{"compound": "amorphous indium gallium zinc oxide (In:Ga:Zn = 1:2:1 in atomic ratio) with interstitial fluorine", "system": "Fermi level at the conduction band edge, relative to ½F2", "method": "DD-PBE0", "remark": "a learned potential made the glass; not checked against measurements", "standard deviation of the formation energy over sites, charge state -1 [eV]": 0.25}
{"compound": "oxygen vacancy in amorphous In–Al–Zn–O (In:Al:Zn = 3:1:2)", "system": "Fermi level at the conduction band edge, relative to ½O2", "method": "DD-PBE0", "remark": "a learned potential made the glass; not checked against measurements; some of its traps are shallow in r2SCAN, and may ionise in a larger cell", "standard deviation of the formation energy over sites, charge state 0 [eV]": 0.83}
{"compound": "oxygen vacancy in amorphous In–Si–O (In:Si = 14:1)", "system": "Fermi level at the conduction band edge, relative to ½O2", "method": "HSE06", "remark": "a learned potential made the glass; not checked against measurements", "standard deviation of the formation energy over sites, charge state +2 [eV]": 0.71}
{"compound": "oxygen vacancy in amorphous In–Si–O (In:Si = 5:1)", "system": "Fermi level at the conduction band edge, relative to ½O2", "method": "DD-PBE0", "remark": "a learned potential made the glass; not checked against measurements", "standard deviation of the formation energy over sites, charge state +2 [eV]": 0.79}
{"compound": "oxygen vacancy in amorphous In–Ga–Zn–O (In:Ga:Zn = 2:1:3)", "system": "Fermi level at the conduction band edge, relative to ½O2", "method": "r2SCAN", "remark": "a learned potential made the glass; not checked against measurements", "standard deviation of the formation energy over sites, charge state +2 [eV]": 0.73}
{"compound": "V_O+H complex in a-InGeO with In:Ge = 5:1", "system": "n-type limit (EF at the CBM), references ½O2 and ½H2", "method": "HISS", "remark": "a learned potential made the glass; not checked against measurements; some of its traps are shallow in r2SCAN, and may ionise in a larger cell", "standard deviation of the formation energy over sites, charge state -1 [eV]": 0.84}
{"compound": "amorphous indium gallium zinc oxide (In:Ga:Zn = 5:1:3 in atomic ratio) with interstitial chlorine", "system": "Fermi level at the conduction band edge, relative to ½Cl2", "method": "HISS", "remark": "a learned potential made the glass; not checked against measurements", "standard deviation of the formation energy over sites, charge state -1 [eV]": 0.69}
{"compound": "F on O's site in amorphous Ga-Zn oxide (Ga:Zn = 1:2)", "system": "Fermi level at the conduction band minimum, against ½F2 and ½O2", "method": "DD-PBE0", "remark": "a learned potential made the glass; not checked against measurements; some of its traps are shallow in r2SCAN, and may ionise in a larger cell", "standard deviation of the formation energy over sites, charge state -1 [eV]": 0.47}